Calculated properties

rutile tin(IV) oxide (P4₂/mnm, #136), nearest-neighbor Al_Sn–Ta_Sn pair, in the q = 0 charge state; r2SCAN meta-GGA (remark: such values missed their lab check, which had only other elements); initial-state ΔBE(Sn 3d) vs. defect-free crystal (single atom at r = 4.7 Å from defect center): -0.09 eV; initial-state ΔBE(Sn 3d) vs. defect-free crystal (single atom at r = 4.9 Å from defect center): 0.18 eV